With r2SCAN+rVV10, we obtain for the reaction SiH3(NiPr2) → SiH3* + NiPr2* (SiH3(NiPr2) = (diisopropylamino)silane) on bare (110) face of molybdenum (1.12 nm² of surface per supercell) a Si–N separation at the saddle point for the bond that breaks of 2.53 Å and a lower limit of the transition-state imaginary frequency of 146 1/cm.
With r2SCAN+rVV10, we obtain for the reaction SiMe3(NMe2) → SiMe3* + NMe2* (dissociative adsorption) on Al(111) surface, no adsorbates or surface termination groups (slab model with a 1.10 nm² lateral cell) a R(Si-N) in the transition-state geometry, bond broken of 2.33 Å and a lower bound on the TS imaginary frequency of 155 1/cm.
With r2SCAN+rVV10, we obtain for the reaction SiMe3(NMe2) → SiMe3* + NMe2* (SiMe3(NMe2) = (dimethylamino)trimethylsilane) on unpassivated (010)-oriented NiSi (Pnma axes, with b the smallest lattice constant) (1.13 nm² of surface per supercell) (remark: the slab has a lower form) a Si–N separation at the saddle point for the bond that breaks of 2.23 Å and a lower limit of the transition-state imaginary frequency of 133 1/cm.
Calculations on the reaction Si-H* + SiMe3(NMe2) → Si-NMe2* + SiHMe3 (ligand's swap with surface hydrogen) on Si(100)-(2×1) with H-Si-Si-H surface dimers (slab model with a 1.18 nm² lateral cell) with r2SCAN+rVV10 yield a d(Si–N) at the TS (bond formed) of 1.86 Å, a d(Si–H) at the TS (bond formed) of 1.60 Å, a R(Si-H) in the transition-state geometry, bond broken of 2.13 Å, a R(Si-N) in the transition-state geometry, bond broken of 2.18 Å and a lower bound on the TS imaginary frequency of 168 1/cm.
With r2SCAN+rVV10, we obtain for the reaction SiMe3(NMe2) → SiMe3* + NMe2* (SiMe3(NMe2) = (dimethylamino)trimethylsilane) on Ru(0001), with a quarter layer of O in hcp hollows (2×2) (1.01 nm² cell) a Si–N separation at the saddle point for the bond that breaks of 2.28 Å and a lower limit of the transition-state imaginary frequency of 74 1/cm.
With r2SCAN+rVV10, we obtain for the reaction SiH2(g) + NH2* → NH(SiH3)* (insertion in a surface bond) at a surface Ga atom on otherwise H-covered GaN(0001) (H on three top atoms in four, a neighbouring Ga bears H, 1.05 nm² cell) (remark: the surface rearranged as it relaxed) a d(Si–N) at the TS (bond formed) of 1.83 Å, a d(Si–H) at the TS (bond formed) of 1.58 Å, a R(N-H) in the transition-state geometry, bond broken of 1.47 Å and a lower bound on the TS imaginary frequency of 1501 1/cm.
With r2SCAN+rVV10, we obtain for the reaction SiMe(NMe2)3 → SiMe(NMe2)2* + NMe2* (SiMe(NMe2)3 = tris(dimethylamino)(methyl)silane) on bare (110) face of tungsten (1.13 nm² of surface per supercell) a Si–N separation at the saddle point for the bond that breaks of 2.11 Å, a lower limit of the transition-state imaginary frequency of 100 1/cm and a zero-point energy correction to the transition-state energy relative to the separated reactants of -0.01 eV.
Calculations on the reaction SiMe3(NMe2) → SiMe3* + NMe2* (with further changes of bonds; SiMe3(NMe2) = (dimethylamino)trimethylsilane) on Co(0001), with a full layer of H in fcc hollows (0.84 nm² cell) with r2SCAN+rVV10 yield a Si–N separation at the saddle point for the bond that breaks of 2.44 Å and a lower limit of the transition-state imaginary frequency of 161 1/cm.